Calculations on TiRhCu4 (F-43m, No. 216) with PET-OMAD-S (machine-learned potential) yield a longitudinal sound velocity vl (polycrystalline) of 5.405 km/s, a transverse elastic wave velocity in the polycrystal of 2.661 km/s and an elastic Debye temperature θD of 385.2 K.